First-principles data

When Sb1 Zr8 (space group I4/mmm) is calculated with r²SCAN, the (ρλ)_max (worst transport axis) is 17.9 ×10⁻¹⁶ Ω m².

When Au1 V2 (space group C2/m) is calculated with r²SCAN, the (ρλ)_max (worst transport axis) is 23.1 ×10⁻¹⁶ Ω m².

When Co4 In5 Ni1 (space group P4/mmm) is calculated with r²SCAN, the (ρλ)_max (worst transport axis) is 18.3 ×10⁻¹⁶ Ω m².

When PdAu2Zn7 (space group P3m1) is calculated with r²SCAN, the (ρλ)_max (worst transport axis) is 13.1 ×10⁻¹⁶ Ω m².